Calculated properties

WC gives AuIn2 (Fm-3m) a density of states within about 0.2 eV of the Fermi energy of 0.346 states/eV per atom and an avg. Fermi velocity vF of 11.62 10⁵ m/s.
r2SCAN gives TiFe (Pm-3m) a density of states within about 0.2 eV of the Fermi energy of 0.204 states/eV per atom and an avg. Fermi velocity vF of 5.314 10⁵ m/s.
LAK gives antifluorite Mg₂Sn (Fm3̄m) a density of states within about 0.2 eV of the Fermi energy of 0.062 states/eV per atom.
PBEsol gives rhombohedral Si₅Sn (R32) a density of states within about 0.2 eV of the Fermi energy of 0.428 states/eV per atom, a direction-averaged Drude plasma frequency of 8.855 eV, an in-plane Drude plasma frequency of 7.842 eV, a c-axis unscreened plasma energy of 10.60 eV, a direction-averaged ρλ of 7.452 10⁻¹⁶ Ω m² and a bulk resistivity × MFP, basal plane of 9.079 10⁻¹⁶ Ω m².
PBEsol predicts that AlB2-type ZrB₂ (P6/mmm) (under biaxial strain of -1.6% in the (112̄0) plane) has a density of states within about 0.2 eV of the Fermi energy of 0.100 states/eV per atom, a direction-averaged Drude plasma frequency of 4.481 eV, a direction-averaged ρλ of 22.96 10⁻¹⁶ Ω m², a strain-induced change in total energy of 10.27 meV atom⁻¹ and an average in-plane normal stress (+ tensile, − compressive) of -10.58 GPa.
LDA (VWN) gives B11 ZrAg (P4/nmm) a density of states within about 0.2 eV of the Fermi energy of 0.564 states/eV per atom and an avg. Fermi velocity vF of 4.790 10⁵ m/s.
r2SCAN gives L11 NiCu (remark: doubtful) a density of states within about 0.2 eV of the Fermi energy of 0.805 states/eV per atom and a c-axis unscreened plasma energy of 4.803 eV.
WC predicts that hexagonal MoP (P = 2 GPa) has a density of states within about 0.2 eV of the Fermi energy of 0.380 states/eV per atom and an avg. Fermi velocity vF of 6.341 10⁵ m/s.
r2SCAN gives antiperovskite CdCNi₃ a density of states within about 0.2 eV of the Fermi energy of 0.782 states/eV per atom.
LDA gives hexagonal zirconium niobium carbide (ZrNb₂C) (P6₃/mmc) (in the TiNb₂C lattice) a density of states within about 0.2 eV of the Fermi energy of 0.826 states/eV per atom.
WC gives PdAuGaSb (P3m1) (on the lattice of PdAuSnSb) a density of states within about 0.2 eV of the Fermi energy of 0.478 states/eV per atom and an avg. Fermi velocity vF of 6.790 10⁵ m/s.
r2SCAN predicts that hexagonal SrAg₅ intermetallic (P6/mmm) has a density of states within about 0.2 eV of the Fermi energy of 0.399 states/eV per atom, a direction-averaged Drude plasma frequency of 6.478 eV, an in-plane Drude plasma frequency of 5.357 eV, a c-axis unscreened plasma energy of 8.276 eV, a direction-averaged ρλ of 11.95 10⁻¹⁶ Ω m² and a bulk resistivity × MFP, basal plane of 15.84 10⁻¹⁶ Ω m².
revPBE predicts that trigonal lead aluminum carbide (PbAl₂C₂) (P3̄m1) has a density of states within about 0.2 eV of the Fermi energy of 0.234 states/eV per atom.
r2SCAN predicts that A15 Nb3Ga (Pm-3n) has a density of states within about 0.2 eV of the Fermi energy of 1.417 states/eV per atom.
LDA gives cubic lutetium lead carbide (Lu₃PbC) (Pm3̄m) (in the Sc₃PbC lattice) a density of states within about 0.2 eV of the Fermi energy of 0.321 states/eV per atom.
LDA predicts that LaCuSi (P63/mmc) (remark: doubtful) has a density of states within about 0.2 eV of the Fermi energy of 0.469 states/eV per atom.